wurtzite AlN with 16.7% Mg and 16.7% Hf on the cation sublattice ((0001)-oriented film at -2% biaxial strain, single Al32Mg8Hf8N48 special quasirandom structure) was studied in DFT (PBEsol) (remark: the same calculation in r2SCAN+rVV10 missed its lab check), where its electromechanical coupling kt² equals 10.7 %.